DFT results

According to r2SCAN meta-GGA, RbNaZrF6 (P4/nmm) has a net magnetization of 0.00 μ_B/atom.

According to HSE06 hybrid DFT, orthorhombic LaN3W (Pna21) has a net magnetization of 0.00 μ_B/atom.

According to r2SCAN+rVV10, rhombohedral Na2O6TeTi (R3) has a net magnetization of 0.00 μ_B/atom.

According to r2SCAN meta-GGA, monoclinic Ca2IrO6Pb (P21/c) has a net magnetization of 0.00 μ_B/atom.

According to r2SCAN+rVV10, Ba3Pb4Te5Se2 (I4/mmm) has a net magnetization of 0.00 μ_B/atom.

At the r2SCAN meta-GGA level, Rb2TlPdCl5 (Cmcm) shows a net magnetization of 0.00 μ_B/atom.

At the r2SCAN+U level, triclinic Cr2LiO7V (P1) shows a net magnetization of 0.36 μ_B/atom.

According to r2SCAN+rVV10, trigonal Br2Lu2N (P-3m1) has a net magnetization of 0.00 μ_B/atom.

According to r2SCAN+rVV10, monoclinic Ac2Se3SnTh (Cc) has a net magnetization of 0.00 μ_B/atom.

At the r2SCAN+U level, monoclinic K5Mo11O31 (P2) (remark: the magnetic order is undecided) shows a net magnetization of 0.15 μ_B/atom.

At the HSE06 hybrid DFT level, Cs2AgFeBr6 (Fm-3m) shows a net magnetization of 0.00 μ_B/atom.

At the r2SCAN meta-GGA level, orthorhombic CoGaLu (Pnma) shows a net magnetization of 0.00 μ_B/atom.

According to r2SCAN+U, monoclinic Fe2Na3O6Sb (C2/m) has a net magnetization of 0.00 μ_B/atom.

At the DFT (PBE) level, tetragonal SeTeU (P4/nmm) shows a net magnetization of 0.97 μ_B/atom. As measured, SeTeU (PbCl2 type, Pnma) has a saturation moment per atom of 0.3 μB.

According to r2SCAN meta-GGA, rhombohedral AuBaKPt3 (R3m) has a net magnetization of 0.00 μ_B/atom.

According to r2SCAN meta-GGA, BaMn3O4 (Fm-3m) has a net magnetization of 1.13 μ_B/atom.

According to r2SCAN meta-GGA, rhombohedral NiPtTe2 (R3m) has a net magnetization of 0.00 μ_B/atom.

At the DFT-LDA level, cubic C4ScTa3 (Pm-3m) shows a net magnetization of 0.00 μ_B/atom.

At the DFT (PBE) level, rhombohedral BGdN2 (R-3m) shows a net magnetization of 0.00 μ_B/atom.

At the DFT (PBE) level, Ba2EuI4Cl2 (C2/c) shows a net magnetization of 0.78 μ_B/atom.

According to HSE06 hybrid DFT, Rb3NaBe2F8 (P-3m1) has a net magnetization of 0.00 μ_B/atom.

At the r2SCAN+rVV10 level, orthorhombic AsCsMnS2Zr (Cmcm) shows a net magnetization of 0.00 μ_B/atom.

According to r2SCAN+U+rVV10, monoclinic BrCl2Fe (C2/c) has a net magnetization of 0.00 μ_B/atom.

According to r2SCAN+rVV10, triclinic BaGa2Se6Sn (P1) has a net magnetization of 0.00 μ_B/atom.

According to r2SCAN meta-GGA, tetragonal O8ScTaZr2 (I-42m) has a net magnetization of 0.00 μ_B/atom.

According to r2SCAN+rVV10, hexagonal AsPd (P63/mmc) has a net magnetization of 0.00 μ_B/atom.

According to r2SCAN meta-GGA, tetragonal CaGe2MnZn (I-4m2) has a net magnetization of 0.75 μ_B/atom.

According to DFT (PBE), rhombohedral AuCs5Te2 (R-3m) has a net magnetization of 0.00 μ_B/atom.

At the DFT (PBE) level, La2Cu2Pb (P4/mbm) shows a net magnetization of 0.00 μ_B/atom.

According to r2SCAN meta-GGA, orthorhombic B2VW (Amm2) has a net magnetization of 0.00 μ_B/atom.

According to r2SCAN meta-GGA, orthorhombic LaLiO4Ti (Ama2) has a net magnetization of 0.00 μ_B/atom.

According to r2SCAN+D4, orthorhombic CF2NP (Pmn21) has a net magnetization of 0.00 μ_B/atom.